DFT results

When an O atom (bonded to 2 In and 2 Ga; 3.95 Å from the defect) at interstitial H (charge +1; as a hydroxyl; nearest metals Ga at 2.5 Å, Ga at 2.5 Å, In at 2.7 Å, In at 2.7 Å and In at 3.0 Å) in a-InGaZnO4 cooled at a rate of 3 × 10¹² K/s is calculated with r2SCAN (remark: such values missed their lab check; a learned potential made the glass), the ¹⁷O C_Q is 3.95 MHz and the ηQ is 0.84.